{"formula": "Sc2InAlN4", "sg": "Cm", "xc": "PBE", "lowest optical phonon at the zone centre (negative if imaginary) [cm⁻¹]": 143.9, "mean electronic relative permittivity": 8.733}